Simulation summary

crystal  space group  method  shear modulus [GPa]  Young's modulus [GPa]
cubic Ni6 O8 Pt1  Fm-3m, cubic  r2SCAN+U+rVV10  88  228
orthorhombic Pr1 Rb1 S3 Zn1  Pnma, orthorhombic  r2SCAN+rVV10  29  73
triclinic As4 Pd1 S2 Se6 Tl2  P-1, triclinic  r2SCAN+rVV10  8.8  23.4
rhombohedral vanadium monoxide (VO)  R-3, rhombohedral  r2SCAN  119  293
rhombohedral As1 Cs3 Te3  R3m, rhombohedral  r2SCAN+rVV10  8  19
Cu2In2SnS5  P1  r2SCAN+rVV10  23  61
Sc2HfTaRu4  P4/mmm  PBEsol  101  259
trigonal Cu1 S2 Y1  P3m1, trigonal  r2SCAN  37  97
PtBi6Te2  P-3m1  r2SCAN+D4  18  46
monoclinic Bi2 Mg2 Na1  C2/m, monoclinic  r2SCAN+rVV10  16  39
tetragonal Au4 Be3  P4/mmm, tetragonal  r2SCAN  43  118
monoclinic Fe1 La1 Mo1 O6 Sr1  P2_1, monoclinic  r2SCAN  67  177